Computed values

Zr-Ti-Ga-Al compound Zr$_{3}$TiGaAl$_{3}$ [Pm, #6]
functional: AM05
remark: doubtful: it includes the strain energy of another functional's geometry
formation energy from the elements: -0.45 eV/atom

Bi$_{2}$Sb$_{2}$SeTe$_{5}$ [P2/m, #10]
functional: LDA
remark: doubtful: it includes the strain energy of another functional's geometry
formation energy from the elements: -0.17 eV/atom